First-principles data

The recoil ejection of H from the surface of rearranged form of bare monoclinic HfO2(001), then modified (added HCl: 0.9 per nm²) (kick along the outward normal to the H atom, which has 1 H-O bond to the surface and is outermost, 1.06 nm² cell at 0 K) was studied in r2SCAN, where its initial length of the H–O bond to the surface equals 0.96 angstrom, its QTAIM charge of the kicked H atom prior to the kick equals 0.68 e and its pre-recoil average Bader net charge of the oxygen atoms bonded to it equals -1.35 e.